When the Ba2Mn3Sb2O2(101) surface [I4/mmm, No. 139] (MnO-terminated, with Sb beneath and, on the other side, Sb-terminated, with Mn beneath) is calculated with r2SCAN, the mean surface energy is 0.83 J/m² and the mean tensile surface stress averaged over directions is 0.4 N/m. We ran r2SCAN on the V6PtGa(100) surface [Pm-3, No. 200] (V2Ga-terminated, with V beneath and, on the other side, V-terminated, with V2Pt beneath) and found that its mean surface energy is 2.45 J/m² and its mean tensile surface stress averaged over directions is 2.0 N/m. When a Si antisite on the Mg site in olivine-type Mg2SiSe4 (Wyckoff site 4a, x = 0, y = 0, z = 0) is calculated with r²SCAN with HSE06 band edges, the zero phonon line (electron capture at charge +1) is 1.76 eV, the relaxation energy (electron capture at charge +1) is 0.48 eV, the mean phonon energy (electron capture at charge +1) is 26 meV, the lower bound on the Huang Rhys factor (electron capture at charge +1) is 18.9, the classical barrier to nonradiative capture (electron capture at charge +1) is 0.85 eV and the emission peak if radiative (electron capture at charge +1) is 1.28 eV. We ran r²SCAN with HSE06 band edges on substitutional Cl on the O site in BaWTeO5F2 [P21/c, No. 14] (crystallographic site 4e at (0.27, 0.74, 0.77), synthesis conditions most favoring the defect) and found that its formation energy with Fermi level in mid gap is 1.10 eV. We ran r2SCAN on a neutral Zn vacancy in MgZn3O4 [Pmn21, No. 31] (Zn-rich growth, Wyckoff site 4b at x = 0.25, y = 0.33, z = 0.5) and found that its defect formation energy is 6.47 eV. We ran r²SCAN with HSE06 band edges on substitutional Er on the Ca site in Ca2Al2Hf2O9 [Pbcn, No. 60] and found that its unpaired electrons outside 4f shells (charge +1) is 0.00, its unpaired electrons outside 4f shells (charge 0) is 1 and its unpaired electrons outside 4f shells (charge -1) is 0.00. When a random solid solution of TixZr1−xC (x = 0.733) [Fm-3m, No. 225] is calculated with r2SCAN, the mean nearest neighbour distances (Ti–C) is 2.20 Å and the mean nearest neighbour distances (Zr–C) is 2.27 Å. When the zircon-type ScAsO4(101) surface [I41/amd, No. 141] (Sc-terminated, with 2 O beneath) is calculated with r2SCAN, the surface energy is 0.99 J/m².